Calculated properties

1. TiV2Mn3 [P4/mmm]: r2SCAN nearest neighbours (V–Mn) 2.53 Å, nearest neighbours (Ti–Mn) 2.64 Å